DFT results

Task: estimate the r²SCAN molecular dynamics result for the recoil ejection of SiHCl from the surface of Si(100)-(2×1), with one H on each dimer atom, then modified (added HCl: 2.5 per nm²) (kick along the outward normal to the group SiHCl as a whole, which has 2 Si-Si bonds to the surface and whose Si lies 3.12 Å below the highest atom, 1.18 nm² cell at 0 K, one trajectory after a recoil of 7.115 eV).
Answer: maximum attractive force on the departing SiHCl 3.63 eV/Å, vertical displacement of SiHCl at maximum force 1.21 Å, angle between the SiHCl velocity and the surface normal at the moment of escape 17 deg, E$_{∥}$ of SiHCl as it clears the surface 0.03 eV, kinetic part of the SiHCl rovibrational energy at escape 0.43 eV and slab kinetic energy as SiHCl clears the surface 0.82 eV